Ir/Ir(111), single adatom at an A-type step
functional: transition-state theory on r²SCAN+rVV10
remark: this method missed its lab check on barriers
single-path rate of adatom descent at the step via the hopping mechanism at 25 °C: 34000 s⁻¹
single-path rate of adatom descent at the step via the hopping mechanism at 100 °C: 1.2e+06 s⁻¹
single-path rate of adatom descent at the step via the hopping mechanism at 250 °C: 7.3e+07 s⁻¹
single-path rate of adatom descent at the step via the hopping mechanism at 400 °C: 7.1e+08 s⁻¹

single Rh adatom at a B-type step on Rh(111) with Ag in every other edge site
functional: transition-state theory on r²SCAN+rVV10 with PBEsol's prefactor
remark: this method missed its lab check on barriers; the adatom is metastable, as it's lower once it enters or rearranges the surface; the slab's magnetism may be an artefact; the added element's arrangement is assumed
single-path rate of adatom descent at the step via the hopping mechanism at 25 °C: 4.1e-10 s⁻¹
single-path rate of adatom descent at the step via the hopping mechanism at 100 °C: 1e-05 s⁻¹
single-path rate of adatom descent at the step via the hopping mechanism at 250 °C: 1.0 s⁻¹
single-path rate of adatom descent at the step via the hopping mechanism at 400 °C: 600 s⁻¹

a single Pt adatom at a B step (with a triangular microfacet) of Cu(111)
functional: transition-state theory on r²SCAN+rVV10
remark: this method missed its lab check on barriers; the adatom is metastable, as it's lower once it enters or rearranges the surface
single-path rate of adatom descent at the step via the hopping mechanism at 25 °C: 2.1e-05 s⁻¹
single-path rate of adatom descent at the step via the hopping mechanism at 100 °C: 0.051 s⁻¹
single-path rate of adatom descent at the step via the hopping mechanism at 250 °C: 360 s⁻¹
single-path rate of adatom descent at the step via the hopping mechanism at 400 °C: 50000 s⁻¹